A Zr atom (in C6H18N3Zr; bonded to 3 N, and to O of the surface) of the adsorbed product of the step O-H* + Zr(NMe2)4 → O-Zr(NMe2)3* + HNMe2 on OH/H-terminated Ge(100)-(2×1) (one of each per dimer, all OH on the same side of the dimer row) (coverage 0.78 per nm²) was studied in r2SCAN+rVV10 (remark: the product may have lower forms), where its shortest bond length Zr-N equals 2.04 Å, its longest bond length Zr-N equals 2.10 Å, its bond length Zr-O (to the surface) equals 1.96 Å and its height above the adsorbate-free surface's top heavy atom equals 1.8 Å.